Computed values

crystal  system  functional  remark  Mo 3d5/2 binding energy (referenced to the Fermi level, calibrated to one measured line) [eV]  molybdenum 3d5/2 core-electron binding energy shift (ΔCEBE) from the same level in the substrate [eV]
O-covered Mo(110) (0.50 ML, threefold sites, 2×1)  surface Mo atom (bonded to O and 10 Mo, and to C of the adsorbate; 0.9 Å below the adsorbate-free surface's top heavy atom) beside intact adsorbed 1,3-dimethylimidazol-2-ylidene, coverage 0.89 per nm²  RPBE ΔSCF on r²SCAN+rVV10 geometries  its lab check passed, but had no case like this  228.06  0.16